- Mn<sub>2</sub>K<sub>2</sub>RbF<sub>7</sub> (I4/mmm, No. 139): r2SCANh r2SCANh band gap 4.61 eV, E<sub>g</sub>,dir − E<sub>g</sub> (r2SCANh) 0.05 eV